Calculated properties

L12 TaCo3, calcium-on-tantalum substitution (CaTa), sublattice concentration 1/8; DFT-HSE06; density of states within about 0.4 eV of the Fermi level: 0.314 states/eV per atom
La6AuAg intermetallic in C2/m; DFT-r2SCAN; density of states within about 0.4 eV of the Fermi level: 1.246 states/eV per atom
barium scandium iridium oxide (BaScIrO6) in P312, neutral hydrogen interstitial defect (H_i), 27 atoms/cell; DFT (LDA); density of states within about 0.4 eV of the Fermi level: 0.686 states/eV per atom; spin polarisation near the Fermi level: 7.34 %; net spin moment of the cell: 2.268 μB; largest spin moment on one atom: 0.850 μB
Ag2GaAl4 in R-3m, Pb substituting for Ag, 1 in 8; r²SCAN+SOC; density of states within about 0.4 eV of the Fermi level: 0.304 states/eV per atom
gold indium germanide (Au5InGe) in P4/mmm, neutral indium vacancy (VIn), 28 atoms/cell; DFT (LDA); density of states within about 0.4 eV of the Fermi level: 0.354 states/eV per atom
Ir5AuZn6 intermetallic in Immm, neutral gold on the iridium site (AuIr) (site 3 of 3), 24 atoms/cell; EV93; density of states within about 0.4 eV of the Fermi level: 0.364 states/eV per atom
Nb4Cr4CN3 in Amm2, oxygen-on-nitrogen substitution (ON) (site 2 of 2), sublattice concentration 1/6; OFR2; density of states within about 0.4 eV of the Fermi level: 0.389 states/eV per atom
Sr2AuIn6 intermetallic in P-3, neutral strontium vacancy (VSr), 27 atoms/cell; DFT-HSE06; density of states within about 0.4 eV of the Fermi level: 0.421 states/eV per atom
Pt2Ni3Sn4 in P3m1, neutral Ni-on-Pt antisite (8-fold site), 36-atom cell; DFT-HSE06; density of states within about 0.4 eV of the Fermi level: 0.332 states/eV per atom
Ti2Pt9Pd in P4/mmm; DFT-PBEsol; density of states within about 0.4 eV of the Fermi level: 0.765 states/eV per atom
copper zinc aluminum telluride (Cu2ZnAlTe4) in I-42m, neutral aluminum on the copper site (AlCu), 32 atoms/cell; HISS; density of states within about 0.4 eV of the Fermi level: 0.254 states/eV per atom
MoZr3O8 in C222; DFT (LDA); density of states within about 0.4 eV of the Fermi level: 0.304 states/eV per atom; spin polarisation near the Fermi level: 82.14 %; largest spin moment on one atom: 1.456 μB
V7Zn in R-3m, neutral V vacancy (next to 13 V and 1 Zn), 32-atom cell; DFT-PBEsol; density of states within about 0.4 eV of the Fermi level: 1.252 states/eV per atom
Ba3SrPt3 intermetallic in R-3; r²SCAN+SOC; density of states within about 0.4 eV of the Fermi level: 0.496 states/eV per atom
D03 Fe3Ge, cadmium-on-iron substitution (CdFe) (next to 8 Fe), sublattice concentration 1/24; DFT-PBEsol; density of states within about 0.4 eV of the Fermi level: 0.973 states/eV per atom; spin polarisation near the Fermi level: -7.19 %; net spin moment of the cell: 37.44 μB; largest spin moment on one atom: 2.599 μB
Sr2Au3Al4Sb in P-4m2, Zn substituting for Au (4-fold site), 1 in 12; r²SCAN+SOC; density of states within about 0.4 eV of the Fermi level: 0.392 states/eV per atom
H-phase Ti2AlC, scandium-on-titanium substitution (ScTi), 6.25% Sc doping; DFT-r2SCAN; density of states within about 0.4 eV of the Fermi level: 0.383 states/eV per atom
InRuGa intermetallic in Cmcm; DFT-PBEsol; density of states within about 0.4 eV of the Fermi level: 0.419 states/eV per atom
Pd3Au2In2Sn intermetallic in R3m, platinum-on-palladium substitution (PtPd) (next to 4 Au, 4 In and 3 Pd), 16.7% Pt doping; HSE12s; density of states within about 0.4 eV of the Fermi level: 0.288 states/eV per atom
tantalum niobium boride (TaNb3B4) in Pm-3m; LAK; density of states within about 0.4 eV of the Fermi level: 0.189 states/eV per atom
La3Au2Ag3 intermetallic in P31m, lithium-on-gold substitution (LiAu), sublattice concentration 1/6; r²SCAN+SOC; density of states within about 0.4 eV of the Fermi level: 0.756 states/eV per atom
Ca3La3Pd4 intermetallic in C2; DFT-HSE06; density of states within about 0.4 eV of the Fermi level: 0.606 states/eV per atom
VS2 in Cmce; r²SCAN+D3(BJ); density of states within about 0.4 eV of the Fermi level: 0.270 states/eV per atom; spin polarisation near the Fermi level: -55.82 %; largest spin moment on one atom: 1.002 μB
AuCu4Sn in F-43m, neutral Au-on-Sn antisite, 24-atom cell; optB88-vdW; density of states within about 0.4 eV of the Fermi level: 0.348 states/eV per atom